a Si vacancy near the interface of Si3N4 on Si(001), 5.4 Å into the Si from interface 1, at a site bonded to 4 Si; HSE06 (remark: one site in one model; this method missed its lab check); (0/-1) charge transition level above the Si VBM: 0.96 eV; CTL (0/-1) depth below the Si CBM: 0.17 eV; (0/-1) charge transition level above the a-Si3N4 VBM: 2.50 eV; E_C − E_t (0/-1, a-Si3N4): 1.94 eV; (-1/-2) charge transition level above the Si VBM: 1.12 eV; CTL (-1/-2) depth below the Si CBM: 0.01 eV